Simulation summary

Formula & System & Functional & Remark & Incorporation energy at the lowest-energy site (relative to the isolated gas species, negative if bound, median of 5 supercells) [eV] \\
\hline
amorphous As2Se3 & one H2O molecule & r2SCAN on r2SCAN+rVV10 geometries & not checked against measurements; a learned potential made the glass & -0.39 \\